Calculated properties

Q: What does transition-state theory on rev-vdW-DF2//r²SCAN+rVV10 (no better than guessing on published processes) give for the initial uptake of MoF6 with no inhibitor on θ-TaN(0001), with a full layer of NH in the places of the next N versus amorphous Si3N4 with 4.3 NH2 and 4.3 NH per nm² (precursor pressure of 10 Pa) (remark: this method missed its lab check on sticking probabilities; first steps on ideal surfaces, not a film's selectivity; one patch of a glass that a learned potential made; the slab has a lower form; this approach missed its lab check on selectivity; uptake on NH-covered TaN may be too high)?
A: The log10 of the uptake rate on NH-covered TaN over that on Si3N4 (250 °C) is -4.7, the log10 of the uptake rate on NH-covered TaN over that on Si3N4 (400 °C) is -3.5 and the log10 of the uptake rate on NH-covered TaN over that on Si3N4 (550 °C) is -2.8.